DFT results

ZnCu₂SiTeS₃ (space group P1) was studied in r2SCAN+rVV10, where its B_0 equals 79 GPa.

BiPdBa (space group Pnma) was studied in DFT-PBEsol, where its B_0 equals 53 GPa.

Within DFT (r2SCAN), Zn₃Fe₁₃ (space group Amm2) is found to have a B_0 of 154 GPa.

In₄CdAs₄Se (space group R3m) was studied in DFT (r2SCAN), where its B_0 equals 56 GPa.

Nb₅ZrC₆ (space group C2/m) was studied in DFT (r2SCAN), where its B_0 equals 298 GPa.

Within r2SCAN+rVV10, Ba3Y2O6 (space group I4/mmm) is found to have a B_0 of 94 GPa.

Within DFT (r2SCAN), CuRbF₅ (space group P4/mmm) is found to have a B_0 of 33 GPa.

Within r2SCAN+rVV10, Ga5P3Te3 (space group Pmm2) is found to have a B_0 of 59 GPa.